Simulation summary

Zr4CoGa [P4/mcc], (101) surface plane, 4.1 Å film
functional: PET-OMat-S (machine-learned potential)
surface energy σ: 1.6 J m-2

ordered Rb0.5K0.5N2 [C2/m], (010) surface plane, 8.9 Å film
functional: r²SCAN
average nearest-neighbor distance: 1.704 Å
slab thickness d between the centres of the outermost atoms: 6.806 Å
min. internuclear distance: 1.148 Å